First-principles data

formula  symmetry  system  functional  remark  result  experimental value
S3 Zr1  P2<sub>1</sub>/m, No. 11  Ga<sub>Zr</sub> defect, 1-in-8 replacement  DSH  doubtful  calculated widest gap near the Fermi level 1.098 eV  undoped S3 Zr1 (monoclinic, P21/m): optical gap = 2.17 eV (single crystal, optical transmission)
Nb1 Ni2  -  film, in (001) orientation,, film thickness ~11 Å, plane indexed on the ordered lattice, Ti replacing the outermost Nb atoms  r2SCAN  -  density of states within about 0.2 eV of the Fermi level 0.602 states/eV per atom  -
Rh2O3(II)-type Fe<sub>2</sub>O<sub>3</sub>  Pbcn, No. 60  Se<sub>O</sub> defect (site 1 of 2), 1-in-24 replacement  r2SCAN+rVV10  doubtful: the run may have ended in a false, metastable or unconverged electronic or spin state  net spin moment of the cell 76 μB  -
Pd3 Pt3 Ti2  P6<sub>3</sub>/mmc, No. 194  neutral Ti<sub>Pd</sub> defect, 48-atom simulation cell, with respect to the elemental phases  vdW-DF2  doubtful: it includes the strain energy of another functional's geometry  formation energy 0.16 eV  -
Ni1 Rh4  I4/mmm, No. 139  neutral C<sub>i</sub> defect, periodic cell with 25 atoms  HSE06  -  density of states within about 0.4 eV of the Fermi level 0.897 states/eV per atom  -
Cd2 Ir1 Sr2  C2/m, No. 12  -  HSE06  -  formation energy -0.25 eV/atom  -
Al4 Ca1  I4/mmm, No. 139  Cd<sub>Ca</sub> defect, 1-in-9 replacement  r2SCAN  -  substitution energy 2.31 eV  -
zinc blende CdS  F-43m, No. 216  -  HSE06@PBE  -  calculated band gap 2.05 eV  band gap = 2.42 eV (sphalerite, 298 K)
Hf1 Ni1 Si2  P4/nmm, No. 129  Fe<sub>Ni</sub> defect, 1-in-8 replacement  r2SCAN+rVV10  -  density of states within about 0.4 eV of the Fermi level 0.532 states/eV per atom  -
Ge1 Zr1(010)  Cmcm, No. 63  slab thickness = 5.0 Å  HSE06  doubtful: it includes the strain energy of another functional's geometry  surface energy 1.39 J/m2  -
Br4 Cs2 I2 Tc1(100)  I4/mmm, No. 139  slab thickness = 7.8 Å  HSE06  -  work function 5.80 eV  -
Ga2 N1 Ti6  P4/mmm, No. 123  Si<sub>Ga</sub> defect, 1-in-8 replacement  r2SCAN  -  density of states within about 0.4 eV of the Fermi level 0.951 states/eV per atom  -
GeSi2  P63/mmc  neutral Ge vacancy, 36-atom cell, Si-rich  LDA  doubtful: it includes the strain energy of another functional's geometry  formation energy 2.54 eV  -
Mo1 Se1 Te3 W1  -  neutral Mo<sub>W</sub> defect in a sheet, periodic cell with 36 atoms  HISS  doubtful  electron affinity 3.96 eV  -
Al2 Nb1 Ta2  -  film, in (100) orientation,, film thickness ~14 Å, plane indexed on the ordered lattice, Zn replacing the outermost Al atoms  HSE06  -  density of states within about 0.2 eV of the Fermi level 0.607 states/eV per atom  -
B1 Fe4 Lu1  P6/mmm, No. 191  -  PBEsol  -  density of states within about 0.4 eV of the Fermi level 0.866 states/eV per atom; spin polarisation near the Fermi level -18.04 %; largest spin moment on one atom 2.261 μB  -
Ge1 Si5 V1 W2(010)  Fmm2, No. 42  slab thickness = 20.4 Å  vdW-DF-C09  doubtful: it includes the strain energy of another functional's geometry  surface energy 2.84 J/m2  -
AlB2-type MoB<sub>2</sub>  -  K<sub>Mo</sub> defect, 1-in-8 replacement  HSE06  -  substitution energy 4.09 eV  -
Pd6 S1  P-31c, No. 163  -  PBEsol  -  density of states within about 0.4 eV of the Fermi level 0.646 states/eV per atom  -
Pt2CoCu4  C2/m  -  r2SCAN  -  calculated band gap 0.00 eV  -
Ga4 Sc1 Ta2  -  film, in (101) orientation,, film thickness ~13 Å, plane indexed on the ordered lattice, Al replacing the outermost Ga atoms  r2SCAN  -  density of states within about 0.2 eV of the Fermi level 0.584 states/eV per atom  -
Nb3 Se4  P6<sub>3</sub>/m, No. 176  Rh<sub>Nb</sub> defect, 16.7% Rh doping  HSE06  -  density of states within about 0.4 eV of the Fermi level 0.252 states/eV per atom  -
monoclinic FeNbO<sub>4</sub>  P2/c, No. 13  neutral Vac<sub>Fe</sub> defect, 24-atom simulation cell, with respect to the elemental phases  r2SCAN  -  formation energy 7.16 eV  -
Be1 Te5 Zn4  Cm, No. 8  -  r2SCAN  -  volume 27.4 Å³/atom  -
Ir1 O8 V2 W1  Imm2, No. 44  neutral Va<sub>V</sub> defect (site 1 of 2), periodic cell with 36 atoms  r2SCAN  -  density of states within about 0.4 eV of the Fermi level 0.260 states/eV per atom; spin polarisation near the Fermi level 70.33 %; net spin moment of the cell 4 μB; largest spin moment on one atom 1.034 μB  -
Ta3MoGa2C2  P3m1  (11-20) surface, 7.7 Å film  PBEsol  -  work function 4.04 eV  -
Cr1 Pd8(110)  I4/mmm, No. 139  slab thickness = 11.6 Å  SOGGA  not the ground state  net magnetic moment 0.27 μB/atom  -
Al1 Au1 Ti1  P-6m2, No. 187  -  PBEsol  -  formation energy -0.50 eV/atom  -
Co1 Hf1 Ni1 Zr1  Amm2, No. 38  -  PBEsol  -  formation energy -0.45 eV/atom  -
Na1 Rb1 Se1(100)  P4/nmm, No. 129  slab thickness = 12.0 Å  HSE06  -  calculated band gap 2.48 eV  -
2H-VSe<sub>2</sub>  -  -  HSE06+D3(BJ)  -  calculated widest gap near the Fermi level 0.414 eV; calculated gap between filled and empty levels 0.414 eV; largest spin moment on one atom 1.238 μB  -
Al1 As2 Hf6(10-10)  P-62m, No. 189  slab thickness = 12.5 Å  HSE06  doubtful: it includes the strain energy of another functional's geometry  surface energy 1.86 J/m2  -